r2SCAN+rVV10 run on fluorinated α-Al2O3(0001) with 10.2 F/nm², ligand transfer F* + SiCl4 → Cl* + SiFCl3, which hands Cl to a top Al atom (originally bonded to 2 O and 2 F), periodic surface cell, 1.37 nm² in area (remark: the starting site has a lower form) finished: chlorine-aluminum distance in the transition-state geometry, for the bond that forms = 2.20 Å, silicon-fluorine distance in the transition-state geometry, for the bond that forms = 1.84 Å, Si-Cl separation at the saddle point (bond broken in the reaction) = 2.47 Å, F-Al separation at the saddle point (bond broken in the reaction) = 1.82 Å, lower limit of the imaginary vibrational frequency at the transition state = 58 cm⁻¹